DFT results

- NaLi<sub>2</sub>SiF<sub>8</sub> in P2/m: r2SCAN shifted to the HSE06 gap refractive index n for 589 nm light polarised at 26° to the c axis 1.35, b-axis refractive index at 589 nm 1.35, index of refraction at 26° to the a-axis for a wavelength of 589 nm 1.54
- ZrNb<sub>3</sub>O<sub>6</sub> in R-3: HSE06 hybrid DFT computed electronic band gap 1.9 eV
- BaPt<sub>3</sub>Cu<sub>2</sub> in P6/mmm: r2SCAN meta-GGA B<sub>0</sub> 140 GPa
- ordered Hf<sub>2</sub>Se<sub>2.5</sub>S<sub>0.5</sub> in C2/m: r2SCAN meta-GGA spectral reflectance R(λ) at 450 nm 45 %, spectral reflectance R(λ) at 550 nm 47 %, spectral reflectance R(λ) at 633 nm 51 %, spectral reflectance R(λ) at 650 nm 51 %
- K<sub>2</sub>CdTl<sub>3</sub> in Cm: r2SCAN meta-GGA minimum cadmium–thallium bond distance d<sub>min</sub> 3.03 Å, nearest-neighbour spacing d(Tl–Tl) 3.09 Å, minimum potassium–thallium bond distance d<sub>min</sub> 3.60 Å, minimum potassium–cadmium bond distance d<sub>min</sub> 3.62 Å
- CdZnS2 in P3m1: r2SCAN shifted to the HSE06 gap computed excess of the optical onset over the energy gap 0.05 eV, direct optical absorption onset E<sub>onset</sub> at 10 μm⁻¹ 4.00 eV, α at 589 nm (direct transitions only) 0.00 per μm, ideal solar conversion efficiency of a 0.5 micron thick PV cell without phonon-assisted absorption 11.2 %
- ordered Sr<sub>0.8</sub>Ca<sub>0.2</sub>Se in I4/mmm: HSE06 hybrid DFT computed electronic band gap 3.0 eV
- C<sub>20</sub>H<sub>18</sub>F<sub>4</sub>N<sub>2</sub>NiO<sub>6</sub> in P-1: r2SCAN+rVV10 mean atomic volume 10 A^3/atom
- GaGeAt in Cmcm: r2SCAN + spin-orbit coupling VB spin splitting 0.00 meV, spin-splitting coefficient α<sub>VB</sub> 0.00 eV Å, spin-orbit-induced spin splitting in the conduction band 0.00 meV, conduction-band spin-splitting coefficient α 0.00 eV Å
- Ca<sub>3</sub>RhSn in Fmmm: r2SCAN meta-GGA ρλ product along the least favorable axis 47.4 ×10⁻¹⁶ Ω m²
- Y<sub>5</sub>Ir<sub>4</sub>Si<sub>10</sub> in P4/mbm: r2SCAN meta-GGA plasma frequency ω<sub>p</sub> 2.87 eV, rms electron group velocity at E<sub>F</sub> 3.96 ×10⁵ m/s, ρ<sub>0</sub> × λ 25.3 ×10⁻¹⁶ Ω m², smallest principal plasma frequency 2.02 eV, Drude plasma energy (maximum over directions) 4.07 eV, ρλ product along the best axis 13.3 ×10⁻¹⁶ Ω m²
- Ca<sub>4</sub>AgIn<sub>12</sub> in Im-3m: r2SCAN meta-GGA C<sub>11</sub> 77.5 GPa, C<sub>12</sub> 29.2 GPa, C<sub>44</sub> 17.7 GPa
- SrCo2Al3 in Cmcm: r2SCAN meta-GGA (remark: With all its spins parallel, the crystal lies 31 meV per spin above this order in r2SCAN, which is far more than in the model. So its spins don't follow the model, and none of these values can be relied on) mean atomic spin moment of cobalt including its induced spin density 1.28 Bohr magnetons
- Mn<sub>3</sub>TeO<sub>8</sub> in C2/m: r2SCAN+U+rVV10 shifted to the HSE06 gap computed excess of the optical onset over the energy gap 0.14 eV, direct optical absorption onset E<sub>onset</sub> at 10 μm⁻¹ 2.85 eV, α at 589 nm (direct transitions only) 0.00 per μm, ideal solar conversion efficiency of a 0.5 micron thick PV cell without phonon-assisted absorption 15.0 %
- V<sub>4</sub>CuGaC<sub>2</sub> in P-6m2: r2SCAN meta-GGA spectral reflectance R(λ) at 450 nm 53 %, spectral reflectance R(λ) at 550 nm 50 %, spectral reflectance R(λ) at 633 nm 51 %, spectral reflectance R(λ) at 650 nm 53 %
- AuBO<sub>3</sub> in P2<sub>1</sub>/c: r2SCAN+rVV10 K/μ 2.37, longitudinal elastic wave velocity (v<sub>l</sub>) 4.15 km/s, transverse sound velocity 2.16 km/s, average sound velocity 2.41 km/s, Debye temperature θ<sub>D</sub> 318 K, minimal lattice thermal conductivity (k<sub>min</sub>) 0.92 W m⁻¹ K⁻¹
- CoPt3Se8 in R-3m: r2SCAN+rVV10 C<sub>11</sub> 141 GPa, C<sub>12</sub> 62.2 GPa, C<sub>13</sub> 19.7 GPa, C<sub>33</sub> 60.1 GPa, C<sub>44</sub> 3.5 GPa, C<sub>14</sub> -3.0 GPa
- H6Si2O in P212121: r2SCAN+rVV10 1s orbital population per H atom (occupied states) 1.1, barycentre of the filled part of the H 1s band referenced to the valence band edge E<sub>v</sub> -2.21 eV, 3p orbital population per Si atom (occupied states) 2.0, barycentre of the filled part of the Si 3p band referenced to the valence band edge E<sub>v</sub> -2.31 eV, 2p orbital population per O atom (occupied states) 5.2, barycentre of the filled part of the O 2p band referenced to the valence band edge E<sub>v</sub> -3.02 eV
- Ca<sub>2</sub>Ag<sub>5</sub>Al<sub>4</sub> in Fmmm: r2SCAN meta-GGA ΔE<sub>f</sub> -0.2 eV atom⁻¹
- Ra<sub>2</sub>ThTiO<sub>6</sub> in Fm-3m: r2SCAN meta-GGA computed lowest direct bandgap 3.34 eV, computed E<sub>g</sub> (with SOC) 3.04 eV
- H-LaBO3 in P21/m: r2SCAN meta-GGA 2p orbital population per O atom (occupied states) 4.8, barycentre of the filled part of the O 2p band referenced to the valence band edge E<sub>v</sub> -2.52 eV
- Nb<sub>4</sub>MoS<sub>10</sub> in R3m: r2SCAN+rVV10 shear modulus G 30.0 GPa, Young modulus 75.8 GPa, Poisson ratio (ν) 0.26, mass per unit volume 4.51 g cm⁻³, incompressibility K 39.0 GPa, universal anisotropy index A^U 5.0
- PtGeF6 in C2/m: r2SCAN+rVV10 in-plane electron mass 2.3 m0, electron effective mass m<sub>n</sub>* (density of states) 7.8 m0, effective density of states at the conduction band edge at room temperature 5.5e+20 cm⁻³, splitting between the lowest and second-lowest conduction bands 3.09 eV, m<sub>h</sub> 13 m0, in-plane effective mass of holes 15 m0
- Mn<sub>4</sub>FeGa in C2/m: r2SCAN meta-GGA C<sub>46</sub> -4.7 GPa